Simulation summary

CeAuGe (P63mc) (-2.4% biaxial strain in the (11-20) plane, other dimensions held) was studied in PET-OMat-S (machine-learned potential), where its ΔE vs. the undeformed cell equals 15.08 meV atom⁻¹ and its mean in-plane stress σ∥ (positive = tensile) equals -4.715 GPa. Fe3CoPtNi7 (Pmmm) (+1% biaxial strain in the (001) plane, other dimensions held) was studied in EAM (force field), where its ΔE vs. the undeformed cell equals 2.452 meV atom⁻¹ and its mean in-plane stress σ∥ (positive = tensile) equals 3.387 GPa. Within GGA-PBEsol, Mn2Ga3 (P-3m1) (-3.6% biaxial strain in the (0001) plane, other dimensions held) is found to have a ΔE vs. the undeformed cell of 43.77 meV atom⁻¹ and a mean in-plane stress σ∥ (positive = tensile) of -14.99 GPa. Within GGA-PBEsol, TlGaF6 (R-3) (+3% biaxial strain in the (0001) plane, other dimensions held) is found to have a ΔE vs. the undeformed cell of 2.623 meV atom⁻¹ and a mean in-plane stress σ∥ (positive = tensile) of 1.134 GPa. BaZnO2 (P3121) (+2% uniaxial strain along [0001]) was studied in r²SCAN (remark: doubtful: differences from other cells or methods may come from unequal k-meshes, smearings or other settings), where its ΔE vs. the undeformed cell equals 1.849 meV atom⁻¹. FeNi6Ge (P4/mmm) (+1.6% uniaxial strain along [001]) was studied in GGA-PBEsol, where its ΔE vs. the undeformed cell equals 1.415 meV atom⁻¹ and its σ (uniaxial, tension positive) equals 2.742 GPa. Within N12, MgHg7S4Se4 (P3m1) (+2.4% biaxial strain in the (11-20) plane, other dimensions held) is found to have a ΔE vs. the undeformed cell of 9.723 meV atom⁻¹ and a mean in-plane stress σ∥ (positive = tensile) of 2.414 GPa. Within SOGGA, PbSnSeTe (Pmm2) (+1.2% biaxial strain in the (001) plane) is found to have a ΔE vs. the undeformed cell of 2.252 meV atom⁻¹ and a mean in-plane stress σ∥ (positive = tensile) of 1.041 GPa. Within MACE-MPA-0 (machine-learned potential), LuCuO2 (R-3m) (-2.4% uniaxial strain along [1-100]) is found to have a ΔE vs. the undeformed cell of 4.092 meV atom⁻¹ and a σ (uniaxial, tension positive) of -3.668 GPa. Ti2Sn (P6_3/mmc) (-2.4% biaxial strain in the (10-10) plane) was studied in HSE, where its ΔE vs. the undeformed cell equals 17.93 meV atom⁻¹ and its mean in-plane stress σ∥ (positive = tensile) equals -7.019 GPa. Cd5HgS3Te3 (Cm) (+1.6% biaxial strain in the (001) plane, other dimensions held) was studied in PET-MAD-S 1.6 (machine-learned potential), where its ΔE vs. the undeformed cell equals 4.633 meV atom⁻¹ and its mean in-plane stress σ∥ (positive = tensile) equals 1.499 GPa. Within vdW-DF-cx, Ca2PbCl6 (P-31m) (+1.5% biaxial strain in the (0001) plane) is found to have a ΔE vs. the undeformed cell of 1.811 meV atom⁻¹ and a mean in-plane stress σ∥ (positive = tensile) of 0.666 GPa. ordered Hf0.5Ti0.5MoO5 (P-1) (+0.8% uniaxial strain along [001]) was studied in r²SCAN, where its ΔE vs. the undeformed cell equals 0.734 meV atom⁻¹ and its σ (uniaxial, tension positive) equals 1.959 GPa. Fe2Pt3Ni2 (Cm) (-1% biaxial strain in the (010) plane) was studied in PET-OMat-S (machine-learned potential), where its ΔE vs. the undeformed cell equals 4.225 meV atom⁻¹ and its mean in-plane stress σ∥ (positive = tensile) equals -3.920 GPa. Within GFN1-xTB (tight binding), Rh7Al (Fm-3m) (-2.25% biaxial strain in the (001) plane) is found to have a ΔE vs. the undeformed cell of 13.56 meV atom⁻¹ and a mean in-plane stress σ∥ (positive = tensile) of -7.572 GPa. In2Al4P5Sb (P3m1) (+1.5% biaxial strain in the (10-10) plane) was studied in GGA-PBEsol, where its ΔE vs. the undeformed cell equals 4.306 meV atom⁻¹ and its mean in-plane stress σ∥ (positive = tensile) equals 2.041 GPa. Zr2W3TiC6 (P4mm) (+2% biaxial strain in the (100) plane) was studied in PET-OMat-S (machine-learned potential), where its ΔE vs. the undeformed cell equals 14.38 meV atom⁻¹ and its mean in-plane stress σ∥ (positive = tensile) equals 10.08 GPa. Within GGA-PBEsol, okayamalite (Ca2B2SiO7) (-2% uniaxial strain along [100]) is found to have a ΔE vs. the undeformed cell of 3.289 meV atom⁻¹ and a σ (uniaxial, tension positive) of -5.168 GPa. cubic CsPbCl3 (Pm-3m) (-1% biaxial strain in the (001) plane) was studied in MACE-MPA-0 (machine-learned potential), where its ΔE vs. the undeformed cell equals 1.269 meV atom⁻¹ and its mean in-plane stress σ∥ (positive = tensile) equals -0.549 GPa. DyCuOSe (P4/nmm) (-1.5% biaxial strain in the (100) plane) was studied in MACE-MPA-0 (machine-learned potential), where its ΔE vs. the undeformed cell equals 3.410 meV atom⁻¹ and its mean in-plane stress σ∥ (positive = tensile) equals -2.228 GPa. ordered HgS0.4Te0.6 (I-4m2) (+2.25% shear strain between [001] and [110]) was studied in PET-OMat-S (machine-learned potential), where its ΔE vs. the undeformed cell equals 0.858 meV atom⁻¹ and its shear stress τ equals 0.354 GPa. Within SevenNet-0 (machine-learned potential), Y5Mo2O12 (C2/m) (-1.5% uniaxial strain along [100]) is found to have a ΔE vs. the undeformed cell of 1.801 meV atom⁻¹ and a σ (uniaxial, tension positive) of -2.797 GPa. NiAs-type BaO (P6_3/mmc) (-2% biaxial strain in the (10-10) plane) was studied in rigid-ion Morse (force field), where its ΔE vs. the undeformed cell equals 5.314 meV atom⁻¹ and its mean in-plane stress σ∥ (positive = tensile) equals -2.074 GPa. Cs2PbTe2 (Ibam) (+2.4% biaxial strain in the (001) plane, other dimensions held) was studied in r²SCAN, where its ΔE vs. the undeformed cell equals 5.165 meV atom⁻¹ and its mean in-plane stress σ∥ (positive = tensile) equals 0.657 GPa.